Computed values

Crystal  System  Method  Remark  log10 of the reaction probability at 250 °C
bare TiN(100)  reaction [C4H9O3P]H* + Hf(NMe2)4 → [C4H9O3P]Hf(NMe2)3* + HNMe2 (Hf(NMe2)4 = tetrakis(dimethylamido)hafnium) at a full inhibitor layer of butylphosphonic acid (bound by BuPO3H2 → PC4H10O3* + ½ H2; 5.6 per nm²), 1.78 nm² cell, gas at 10 Pa  transition-state theory on r2SCAN+rVV10  not checked against measurements; from a constrained structure, not a true saddle; with estimated vibrations  -68.3